Simulation summary

| Compound | Space group | Case | Functional | Remark | log₁₀ K_pair at 100 °C (dilute-limit equilibrium ratio of pair concentration to the product of isolated-solute concentrations, all per host atom) | log₁₀ K_pair at 400 °C (dilute-limit equilibrium ratio of pair concentration to the product of isolated-solute concentrations, all per host atom) |
|---|---|---|---|---|---|---|
| Mo | Im-3m, No. 229 | Ru_Mo + H_i defect complex, 108-site supercell | PBEsol on rescaled r²SCAN geometries | not checked against measurements; only an order of magnitude, with no vibrational entropy | 2.3 | 1.6 |